Simulation summary

Crystal; Space group; System; Method; Remark; Result
a shorted capacitor of wurtzite Al0.67Sc0.33N (0001) between Mo(110) electrodes; -; 8 cation planes thick, ordered alloy with zigzag chains of the rarer cation, bcc Mo strained to fit the film, abrupt single-domain model, polarized from bottom to top, with one N vacancy in the layer of cation plane 7 from the bottom, one per 83 Å², neutral cell, planes counted from the interface that the polarization points away from; r²SCAN+rVV10; not checked against measurements; "shift of the local bands in cation layer 7 caused by the defect, measured from the Fermi energy -0.38 eV; shift of the local bands in cation layer 8 caused by the defect, measured from the Fermi energy -0.11 eV"
argutite (GeO2); -; Co replacing Ge (Co_Ge), charge -2, spin 3/2, about D2h symmetry, nucleus: Ge with 6 O at 1.81 to 1.93 Å, 3.43 Å from the atom with the most spin, mean of 4 alike; PBEsol on HSE06 geometries; -; "⁷³Ge quadrupolar coupling constant 30.6 MHz; spin density integrated over the atom's Voronoi cell 0.003 electrons"
amorphous SiO2 with 1.4 free OH per nm²; -; ligand transfer O* + GeF4 → O-GeF3* + F*, which hands F to a top Si atom (originally bonded to 4 O), 1.45 nm² cell; rev-vdW-DF2//r²SCAN+rVV10; "not checked against measurements; one patch of a glass that a learned potential made; the site is in a strained three-membered ring; the surface is metastable, as it has a lower form"; "adsorption energy of the reactant in the initial state, negative when bound -0.40 eV; reaction energy referenced to the separated reactants -1.73 eV"
bixbyite In2O3; Ia-3; Zr on In's site next to a vacancy of In, charge -1, spin 1/2, on the In site with 6 O at a mean 2.18 Å and the In site with 6 O at a mean 2.19 Å, about C1 symmetry, nucleus: Zr with 6 O at 1.97 to 2.26 Å, part of the defect, 5.37 Å from the atom with the most spin; DFT-HSE06; "this charge is never the stable one; the isotropic part is numerically unsure by about 3 MHz; the isotropic part lacks core polarization"; isotropic component of the ⁹¹Zr hyperfine tensor 0.05 MHz
freestanding (011)-oriented ZrO2 thin film 8 cation layers thick, cut from the ferroelectric orthorhombic Pca2_1 phase; -; polar along c, each face carrying 3 HF per 38 Å² surface cell; r²SCAN+rVV10; "not checked against measurements; the bare film is only metastable; sensitive to the arrangement of H"; change in ionization potential relative to the bare film (from the bulk VBM, averaged over both surfaces) 1.45 eV
cubic NiSi2; Fm-3m, no. 225; Cd replacing Si (Cd_Si); DFT-r2SCAN; -; "partial charge on cadmium from Bader analysis 0.28 e; μ(Cd) 0 Bohr magnetons; defect relaxation volume 5.8 Å³; nearest Cd–Ni separation 2.50 Å; nearest Cd–Si separation 2.71 Å"
clean Mo(110); -; band of the wag of CH2 bonded to two Mo and O (one mode per cell) at the reacting site after the step OMe* → H2C=O* + H* (earlier: OMe is adsorbed alone), cell area 1.1 nm²; r²SCAN+rVV10; "not checked against measurements; the product may have lower forms"; out-of-plane IR intensity per cell 0.2 km/mol
gaseous GaMe2(hmds); -; name: (bis(trimethylsilyl)amido)dimethylgallium; ωB97M-V//ωB97X-D3(BJ); -; vertical ionization potential 8.31 eV
GaN; -; B replacing Ga neighboring an interstitial Be atom (B_Ga–Be_i), charge 0, C1 but nearly Cs symmetry, local vibrational mode: the 13th highest of 13, in a phonon gap; DFT-r2SCAN; -; "KE(defect Be)/KE(mode) 0.57; proportion of the vibrational mode's kinetic energy carried by an N neighbour 1.52 Å away from the B of the defect (greater share of 2 such neighbours) 0.07; KE(defect B)/KE(mode) 0.07; kinetic energy distribution (KED) fraction for the more weakly contributing of 2 N atoms located 1.52 Å from the defect B 0.07; tilt of the defect Be atom's oscillation direction away from the c-axis 89 degrees"
a-Ga-Zn-O (cation ratio Ga:Zn = 2:1); -; "O atom (bonded to 2 Ga and 1 Zn; 3.09 Å from the defect) at an O vacancy (charge +2; the missing O was bonded to 2 Ga and 1 Zn; nearest metals Ga at 2.3 Å, Zn at 2.3 Å, Ga at 2.4 Å, Ga at 3.1 Å and Ga at 3.4 Å)"; DFT-r2SCAN; "not checked against measurements; a learned potential made the glass; without the cell's charged background, about 0.2 eV higher per unit of positive charge; with the core hole its sign may differ"; "initial-state O 1s core-level shift (CLS) from the mean O binding energy in the defect-free film 0.07 eV; defect-induced initial-state shift in the O 1s binding energy of the same atom -0.25 eV"
amorphous mixed oxide of indium, gallium and zinc in the atomic proportions 3:1:2; -; "In atom (bonded to 5 O; 2.69 Å from the defect) at interstitial H (charge -1; as a hydroxyl; nearest metals Ga at 2.4 Å, Ga at 2.5 Å, In at 2.6 Å, In at 2.7 Å and Zn at 3.2 Å)"; LAK on r²SCAN geometries; "such values missed their lab check, which had only other elements; a learned potential made the glass; it may ionize in a larger cell; metals trap two of the electrons, and in HSE06 such forms are almost never as stable as charge +1; the sign means little, as η is near 1"; C_Q(¹¹⁵In) 201 MHz
reaction 2 MoCl5(g) + 10/3 (CH3)3CNH2(g) → Mo2N(s) + 10/3 CH3C(CH2)CH3(g) + 7/6 N2(g) + 10 HCl(g); -; -; r²SCAN+rVV10//rev-vdW-DF2; this method missed its lab check, putting depositions too far uphill; "electronic energy change of the reaction, ΔE 6.32 eV; reaction Gibbs energy at 200 °C with all gaseous species at partial pressures of 1 bar -1.09 eV; reaction Gibbs energy at 300 °C with all gaseous species at partial pressures of 1 bar -2.36 eV; reaction Gibbs energy at 400 °C with all gaseous species at partial pressures of 1 bar -3.64 eV"
gaseous SnMeF3; -; name: trifluoro(methyl)tin; G0W0@ωB97X-D3(BJ)//ωB97X-D3(BJ); not checked against measurements; ionisation energy of occupied level 8, counted from the highest, degenerate levels grouped 35.9 eV
first transition state in the aqueous cleavage of the Si-O bond of SiF3-OSn(OH)3 (a cluster model of a silicate of Sn) by water; -; "3 further explicit waters, in pure water, associative path; at this point: Si-O forms"; B3LYP-D4/C-PCM; -; "d(Si–O) for the bond to the leaving group 1.581 Å; magnitude of the imaginary wavenumber 171 cm^-1; d(Si–O) of the forming bond 2.264 Å; angle of the bond being formed to the leaving-group bond 85 degrees"
amorphous mixed oxide of indium, gallium and zinc in the atomic proportions 2:2:1; -; O atom (neighbours Ga at 1.86 Å (which has 4 O), Ga at 1.87 Å (4 O), In at 2.17 Å (6 O)), quenched structure 8, no defects, broadening of 1 eV, energy axis shifted so the ZnO peak matches experiment; r²SCAN with half a core hole; "not checked against measurements; a learned potential made the glass"; "peak absorption cross section at the oxygen K edge (1st peak out of 2) 1.19 Mb; σ_peak (O K-edge, 2nd of 2 peaks) 1.19 Mb"
oxidation of the Ge–Si bond in the SiGe cluster model GeH(OH)2-SiH3 by ClO⁻ in water; -; with 3 extra water molecules treated explicitly, 1 mol L⁻¹ etchant, oxidation via a multistep mechanism; ωB97M-V/SMD//B3LYP-D4; "this method missed its lab check; only the oxidant's O transfer was searched, and its Cl transfer may be much faster; ωB97M-V's barriers for Ge and SiGe are far above those from measured etch rates"; "maximum Gibbs energy rise from the reactants or any minimum to a later transition state at 25 °C 50.5 kJ/mol; log10(k_Eyring/s⁻¹) per bond at 25 °C with 1 mol/L etchant 3.9; log k2 (Eyring, per bond, k2 in M⁻¹ s⁻¹, 25 °C, infinite dilution) 3.9"